Within PBEsol, a (1 1 0)-oriented surface of CaPd2Sb (calcium palladium antimonide) (Pnma, #62) (d_slab = 7.8 Å) is found to have a work function φ of 4.22 eV.